Calculated properties

B3LYP-D4/C-PCM gives the aqueous cleavage of the Sn-O bond of Sn(CH3)2(OH)-OSn(OH)2CH3 (a cluster model of a tin-oxo resist) by acid hydrolysis with H3O⁺ (reactants plus 3 explicit H2O, etchant conc. 1 M, hydrolysis route) (remark: this method missed its lab check; rough, as its top isn't a saddle; the metal has fewer neighbors than in many solids, so may react far more easily than its film; the metal may hold too few waters; ωB97M-V's barriers on metals are below measured ones; forms with a further bridge, which can be much lower, were left out) a Gibbs energy rise at 25 °C (between the two points that set ωB97M-V's barrier) of 42.9 kJ/mol.
B3LYP-D4/C-PCM predicts that the cleavage of the Si-N bond in Si(NH₂)₂(OH)-N(SiH₃)₂ (Si3N4 cluster model) by aqueous HF in the presence of H₃PO₄ (1 M pre-complexed etchant, +3 explicit H2O, associative route) (remark: this method missed its lab check; probably overstates the barrier, as another protonated group would leave first; ωB97M-V's Si-N barriers are far below those from measured etch rates) has a Gibbs energy rise at 25 °C (between the two points that set ωB97M-V's barrier) of 47.7 kJ/mol.
B3LYP-D4/C-PCM predicts that the aqueous cleavage of the Si-O bond of Si(OH)2-O in the ring Si(OH)2O(SiH2O)2 (a cluster model of strained SiO2) by F⁻ with NH4⁺ (1 M pre-complexed etchant, +3 explicit H2O, associative route) (remark: this method missed its lab check) has a Gibbs energy rise at 25 °C (between the two points that set ωB97M-V's barrier) of 48.0 kJ/mol.
B3LYP-D4/C-PCM gives the aqueous oxidation of the Ge-Ge bond of Ge(OH)2-Ge on an edge of a ten-atom cage cut from germanium and capped with H, as on a (100) face (a cluster model of germanium) by HO2⁻ (multistep oxidation in 1 M etchant with 3 extra explicit solvent waters) (remark: this method missed its lab check; ωB97M-V's barriers for Ge and SiGe are far above those from measured etch rates) a Gibbs energy rise at 25 °C (between the two points that set ωB97M-V's barrier) of 58.5 kJ/mol.